Simulation summary

gadolinium gold oxide (GdAu<sub>3</sub>O<sub>6</sub>) [P-1] by HSE06, on the structure from r2SCAN => electronic permittivity in HSE06 5.77
Pd<sub>3</sub>As<sub>2</sub>Se [P6<sub>3</sub>/mmc] by r2SCAN => density 8.52 g/cm³, energy above competing phases 75 meV/atom, cohesive energy 3.73 eV/atom, states at Fermi level 0.61 per eV per atom
W2Be2C3 [P63/mmc] by r2SCAN => bulk modulus 326 GPa
iron rhodium oxide (FeRh<sub>2</sub>O<sub>4</sub>) [I4<sub>1</sub>/amd], double counting: following, bands: pbesol, kelvin: 600, wavelength: 633 by PBEsol+DMFT at 600 K with no U on the anions => gap of the paramagnet in DMFT's optics 0.7 eV, reflectance at 633 nm by DMFT 29 %, absorption coefficient at 633 nm by DMFT 14.8 per μm, photon energy at which an insulator's absorption reaches 5 per μm by DMFT 1.3 eV, solar absorptance of a 200 nm film by DMFT 76 %
cesium cobalt manganese oxide (CsCoMn<sub>2</sub>O<sub>6</sub>) [P6<sub>3</sub>/mcm], temperature: 300 by r2SCAN+U => share of the heat-carrying phonons' scattering that is by four-phonon collisions at 300 K by the Boltzmann equation in r2SCAN+U 5.7 %, free path beyond which half of the heat is carried at 300 K by the Boltzmann equation in r2SCAN+U 44.9 nm
PtS<sub>2</sub> (platinum disulfide) [Fd-3m] by G0W0 from r2SCAN => complexity factor of the electrons by G0W0 7.9, electron mass by G0W0, in the lightest direction 0.59 mₑ, electron mass by G0W0, in the heaviest direction 0.59 mₑ, assured complexity factor of the electrons by G0W0 7.9, assured density-of-states mass of the electrons by G0W0 2.35 mₑ
Cs2CaGeCl6 [Fm-3m] by r2SCAN+rVV10 => formation energy -2.12 eV per atom
K2MgAu2 [Immm] by r2SCAN+rVV10 => formation energy -0.25 eV per atom
D023 MgAg3 [I4/mmm] by r2SCAN => shear modulus 32 GPa, Young's modulus 86 GPa
LiInGaGeAs [R3m] by r2SCAN+rVV10 => density 5.23 g/cm³, energy above competing phases 38 meV/atom, cohesive energy 3.21 eV/atom
barium yttrium silver sulfide (Ba<sub>2</sub>YAg<sub>5</sub>S<sub>6</sub>) [C2/m] by strained cells' stresses (r2SCAN) => longitudinal modulus, as AMSET was given it 89 GPa
AgCuZn<sub>2</sub>Au<sub>2</sub>Si<sub>2</sub>Te<sub>8</sub> [P-4], temperature: 600, bands: hse06, carriers: holes, doping: 19 by strained cells' levels (r2SCAN, without spin-orbit coupling) => holes' deformation potential 2.4 eV
Ba8Sc3Sb5O24 [Pm-3m] by r2SCAN => magnetic moment 0.00 μB per atom
cesium platinum iridium telluride (CsPtIrTe<sub>3</sub>) [C2/m] by r2SCAN => density 7.96 g/cm³, energy above competing phases 137 meV/atom, cohesive energy 3.88 eV/atom, states at Fermi level 0.28 per eV per atom
potassium copper indium selenide (K<sub>4</sub>CuIn<sub>5</sub>Se<sub>10</sub>) [I-4] by r2SCAN+rVV10 => bulk modulus 28 GPa
Au3In2Ga [Cmcm] by r2SCAN => density 11.83 g/cm³, energy above competing phases 9 meV/atom, cohesive energy 3.23 eV/atom, states at Fermi level 0.33 per eV per atom